DFT results

W2P (P4/nmm) was studied in vdW-DF-cx, where its mass per unit volume equals 15.17 g/cm³, its ΔE vs. competing phases equals 122 meV per atom and its density of states at the Fermi energy equals 0.44 per eV per atom. Within r2SCAN+U, orthorhombic Mg₁₁Ni₂₄SnO₃₆ (Cmmm, #65) is found to have a mass per unit volume of 5.83 g/cm³ and a ΔE vs. competing phases of 58 meV per atom. monoclinic Lu₃ScO₆ (C2/m, #12) was studied in DFT (r2SCAN), where its mass per unit volume equals 7.59 g/cm³ and its E_coh equals 7.05 eV per atom. trigonal NbPt₆V₃Te₃Se₉S₈ (P3, #143) was studied in DFT (r2SCAN), where its mass per unit volume equals 6.63 g/cm³, its ΔE vs. competing phases equals 35 meV per atom, its E_coh equals 4.26 eV per atom and its density of states at the Fermi energy equals 0.10 per eV per atom. orthorhombic Ba₆La₃Cu₆Ta₃O₂₅ (Cmmm, #65) was studied in r2SCAN+U, where its mass per unit volume equals 7.44 g/cm³, its ΔE vs. competing phases equals 13 meV per atom and its density of states at the Fermi energy equals 0.05 per eV per atom. tetragonal TiHg (P4/nmm, #129) was studied in DFT (r2SCAN), where its mass per unit volume equals 10.79 g/cm³, its ΔE vs. competing phases equals 80 meV per atom, its E_coh equals 2.62 eV per atom and its density of states at the Fermi energy equals 0.54 per eV per atom. beta-Al₂TiO₅ was studied in DFT (r2SCAN), where its mass per unit volume equals 3.72 g/cm³, its ΔE vs. competing phases equals 23 meV per atom and its E_coh equals 6.55 eV per atom. In experiments on it, the density is 3.73 g/cm³ (298 K). Within r2SCAN+U+rVV10, Ca3CoHfO6 (C2/c) is found to have a mass per unit volume of 5.37 g/cm³ and a ΔE vs. competing phases of 116 meV per atom. Within DFT (r2SCAN), Zr4NbSi4 (Pnma) is found to have a mass per unit volume of 5.88 g/cm³, a ΔE vs. competing phases of -5 meV per atom, an E_coh of 6.27 eV per atom and a density of states at the Fermi energy of 0.37 per eV per atom. Within DFT (r2SCAN), monoclinic NaSc₈TaW₃C₉F₆ (Cm, #8) is found to have a mass per unit volume of 6.28 g/cm³, a ΔE vs. competing phases of 2 meV per atom and an E_coh of 6.64 eV per atom. trigonal BaCuAl₃Si₃O₁₂ (P3̄, #147) was studied in DFT (r2SCAN), where its mass per unit volume equals 3.30 g/cm³, its ΔE vs. competing phases equals 63 meV per atom and its E_coh equals 6.22 eV per atom. Within DFT (r2SCAN), monoclinic CaWO₄ (P2/c, #13) is found to have a mass per unit volume of 6.27 g/cm³ and an E_coh of 6.41 eV per atom. Experiment gives CaWO4 (scheelite, I41/a) a density of 6.1 g/cm³ (specific gravity). monoclinic VMoAl₃Si (Pc, #7) was studied in DFT (PBEsol), where its mass per unit volume equals 4.93 g/cm³ and its density of states at the Fermi energy equals 0.44 per eV per atom. Within DFT (r2SCAN), tetragonal Sr₄CaSi₃ (I4/mcm, #140) is found to have a mass per unit volume of 3.14 g/cm³, a ΔE vs. competing phases of 10 meV per atom, an E_coh of 3.42 eV per atom and a density of states at the Fermi energy of 0.15 per eV per atom. orthorhombic GeS (Pnma, #62) was studied in r2SCAN+rVV10, where its mass per unit volume equals 4.08 g/cm³, its ΔE vs. competing phases equals 28 meV per atom and its E_coh equals 3.84 eV per atom. Experimentally, GeS (amorphous) has a density of 3.31 g/cm³. HfGaAlSi (I-4m2) was studied in DFT (r2SCAN), where its mass per unit volume equals 7.82 g/cm³, its E_coh equals 4.75 eV per atom and its density of states at the Fermi energy equals 0.24 per eV per atom.